Task: estimate the PBEsol+DMFT result for CoSiTi in P-62m, no. 189.
Answer: largest long-lived d-shell local moment in the paramagnetic state 0.161 μ_B, maximum instantaneous local moment of a d shell 1.607 μ_B and quasiparticle mass renormalization 1.289

Q: What does PBEsol+DMFT give for HfSi6TiW in P2, no. 3?
A: The largest long-lived d-shell local moment in the paramagnetic state is 0.000 μ_B, the maximum instantaneous local moment of a d shell is 1.629 μ_B and the quasiparticle mass renormalization is 1.039.

Q: What does PBEsol+DMFT give for CuNi5 in P4/mmm, no. 123?
A: The largest long-lived d-shell local moment in the paramagnetic state is 0.324 μ_B, the maximum instantaneous local moment of a d shell is 1.042 μ_B and the quasiparticle mass renormalization is 2.251.

Task: estimate the PBEsol+DMFT result for Al2VW3 in P4/mmm, no. 123.
Answer: largest long-lived d-shell local moment in the paramagnetic state 0.078 μ_B, maximum instantaneous local moment of a d shell 1.728 μ_B and quasiparticle mass renormalization 1.024

Q: What does PBEsol+DMFT give for GeRh2Zn in Fm-3m, no. 225?
A: The largest long-lived d-shell local moment in the paramagnetic state is 0.052 μ_B, the maximum instantaneous local moment of a d shell is 1.125 μ_B and the quasiparticle mass renormalization is 1.091.

Q: What does PBEsol+DMFT give for AuNi4 in R-3m, no. 166?
A: The largest long-lived d-shell local moment in the paramagnetic state is 0.411 μ_B, the maximum instantaneous local moment of a d shell is 1.043 μ_B and the quasiparticle mass renormalization is 2.745.

Q: What does PBEsol+DMFT give for TiCo4Al3 in I4/mmm?
A: The largest long-lived d-shell local moment in the paramagnetic state is 0.240 μ_B, the maximum instantaneous local moment of a d shell is 1.580 μ_B and the quasiparticle mass renormalization is 1.483.

Task: estimate the PBEsol+DMFT result for MnP-type vanadium monosulfide.
Answer: largest long-lived d-shell local moment in the paramagnetic state 0.402 μ_B, maximum instantaneous local moment of a d shell 1.883 μ_B and quasiparticle mass renormalization 1.480

Q: What does PBEsol+DMFT give for Se6VZr2 in P-31m, no. 162?
A: The largest long-lived d-shell local moment in the paramagnetic state is 1.307 μ_B, the maximum instantaneous local moment of a d shell is 2.080 μ_B and the quasiparticle mass renormalization is 2.075.

Task: estimate the PBEsol+DMFT result for ZrRhAg2 in I4/mmm.
Answer: largest long-lived d-shell local moment in the paramagnetic state 0.000 μ_B, maximum instantaneous local moment of a d shell 1.169 μ_B and quasiparticle mass renormalization 1.021

Q: What does PBEsol+DMFT give for AlCCo2Fe in P4/mmm, no. 123 (ε_biax = +1% in the (100) plane)?
A: The largest long-lived d-shell local moment in the paramagnetic state is 0.675 μ_B, the maximum instantaneous local moment of a d shell is 1.847 μ_B and the quasiparticle mass renormalization is 1.926.

Task: estimate the PBEsol+DMFT result for FeNi4Pd in F-43m, no. 216.
Answer: largest long-lived d-shell local moment in the paramagnetic state 2.758 μ_B and maximum instantaneous local moment of a d shell 2.909 μ_B